Computed values

At the r2SCAN meta-GGA level, LaCuZnSi2 (I-4m2) shows a La 5d projected DOS at the Fermi level (states/eV per La atom) of 0.33, a La 4f projected DOS at the Fermi level (states/eV per La atom) of 0.11, a Cu 3d projected DOS at the Fermi level (states/eV per Cu atom) of 0.070, a Zn 3d projected DOS at the Fermi level (states/eV per Zn atom) of 0.011 and a Si 3p projected DOS at the Fermi level (states/eV per Si atom) of 0.19. At the r2SCAN meta-GGA level, Rh3Sr3As2 (Pnma) shows a Sr 4d projected DOS at the Fermi level (states/eV per Sr atom) of 0.26, a Rh 4d projected DOS at the Fermi level (states/eV per Rh atom) of 0.38, an As 4s projected DOS at the Fermi level (states/eV per As atom) of 0.022 and an As 4p projected DOS at the Fermi level (states/eV per As atom) of 0.23. At the r2SCAN meta-GGA level, Al3Sr8 (P-1) shows a Sr 4d projected DOS at the Fermi level (states/eV per Sr atom) of 0.19 and an Al 3p projected DOS at the Fermi level (states/eV per Al atom) of 0.16. According to r2SCAN meta-GGA, Sc4AuGeO (Cmcm) has a Sc 3d projected DOS at the Fermi level (states/eV per Sc atom) of 0.72, an Au 5d projected DOS at the Fermi level (states/eV per Au atom) of 0.051, a Ge 4s projected DOS at the Fermi level (states/eV per Ge atom) of 0.002, a Ge 4p projected DOS at the Fermi level (states/eV per Ge atom) of 0.081 and an O 2p projected DOS at the Fermi level (states/eV per O atom) of 0.011.